Computed values

## tetragonal lanthanum ruthenium iridium phosphide (LaRuIrP2) (I-4m2, #119)
r2SCAN results
E_f: -1.13 eV atom⁻¹

## tetragonal intermetallic La4YCu5 (P4/mmm, #123)
r2SCAN results
E_f: -0.13 eV atom⁻¹

## hexagonal Al (P-62m, #189)
r2SCAN results
E_f: 0.07 eV atom⁻¹

## monoclinic intermetallic Ba8Mg2In (C2/m, #12)
r2SCAN results
E_f: -0.13 eV atom⁻¹

## Zn(NH3)2Cl2 (Ima2)
r²SCAN+rVV10 results
E_f: -0.77 eV atom⁻¹
expt.: Zn(NH3)2Cl2 (orthorhombic, Imma): formation enthalpy -699 kJ/mol

## monoclinic intermetallic Ca2Pd2Bi3 (C2/m, #12)
r²SCAN+rVV10 results
E_f: -0.59 eV atom⁻¹

## Pb2TeO5 (C2/c)
r2SCAN results
E_f: -1.25 eV atom⁻¹

## orthorhombic rubidium silver sulfide (RbAgS4) (P2_12_12_1, #19)
r²SCAN+rVV10 results
E_f: -0.46 eV atom⁻¹

## hexagonal intermetallic CaPt2Sn (P6_3/mmc, #194)
r2SCAN results
E_f: -0.82 eV atom⁻¹

## Ta2VS6 (C2/m)
r²SCAN+rVV10 results
E_f: -1.19 eV atom⁻¹

## rhombohedral intermetallic Ca4Zn2In (R-3m, #166)
r2SCAN results
E_f: -0.27 eV atom⁻¹

## tetragonal intermetallic CoNiGa2 (P4/mmm, #123)
r2SCAN results
E_f: -0.28 eV atom⁻¹

## triclinic AgH2I3 (P-1, #2)
r²SCAN+rVV10 results
E_f: -0.06 eV atom⁻¹

## La12In3Sn (P4/mmm)
r2SCAN results
E_f: -0.43 eV atom⁻¹

## monoclinic cesium rubidium holmium fluoride (Cs2RbHoF6) (P2_1/c, #14)
r2SCAN results
E_f: -3.60 eV atom⁻¹

## orthorhombic Hf2ZrIrAu2Al3 (Amm2, #38)
r2SCAN results
E_f: -0.83 eV atom⁻¹

## rhombohedral intermetallic Ca5In2 (R-3m, #166)
r2SCAN results
E_f: -0.42 eV atom⁻¹

## monoclinic barium bismuth vanadium oxide (Ba2BiV3O11) (P2_1/c, #14)
r2SCAN results
E_f: -2.73 eV atom⁻¹

## hexagonal titanium copper zinc carbide (Ti4CuZnC2) (P-6m2, #187)
r2SCAN results
E_f: -0.54 eV atom⁻¹

## BaLaPd4 (F-43m)
r2SCAN results
E_f: -0.69 eV atom⁻¹

## triclinic C9H9N3O6 (P-1, #2)
r²SCAN+rVV10 results
E_f: -0.30 eV atom⁻¹

## hexagonal intermetallic CaInGa4 (P6/mmm, #191)
r2SCAN results
E_f: -0.24 eV atom⁻¹

## monoclinic K2OsBr4Cl2 (C2/m, #12)
r²SCAN+rVV10 results
E_f: -1.20 eV atom⁻¹

## triclinic C6H6Cl2CuN4 (P-1, #2)
r²SCAN+rVV10 results
E_f: -0.04 eV atom⁻¹